DFT results

Within hybrid DFT (HSE06), S replacing Br in LiBr (P42/mnm) (1 out of 16) is found to have a computed largest eigenvalue gap in the neighborhood of the Fermi level of 3.540 eV, a computed E_LUMO − E_HOMO of 2.257 eV, a net μ_spin per cell of 1 μB and a maximum spin magnetic moment on a single atom of 0.516 μB. In the lab, undoped LiBr (rock salt, Fm-3m) shows a band gap of 7.6 eV (mostly low-temperature values).
Tl substituting for Pb (site 2 of 3) in Pb4Sn4Se3Te5 (Cm) (25% Tl) was studied in hybrid DFT (HSE06), where its computed largest eigenvalue gap in the neighborhood of the Fermi level equals 0.214 eV and its computed E_LUMO − E_HOMO equals 0.000 eV.
Within hybrid DFT (HSE06), Cl replacing O (site 6 of 6) in Ca2LaNbO6 (Pc) (1 out of 24) is found to have a computed largest eigenvalue gap in the neighborhood of the Fermi level of 3.656 eV, a computed E_LUMO − E_HOMO of 1.495 eV, a net μ_spin per cell of 1 μB and a maximum spin magnetic moment on a single atom of 0.501 μB.
Ga replacing Si in TiSi2C3 (Imm2) (1 out of 10) was studied in hybrid DFT (HSE06), where its computed largest eigenvalue gap in the neighborhood of the Fermi level equals 1.694 eV and its computed E_LUMO − E_HOMO equals 0.000 eV.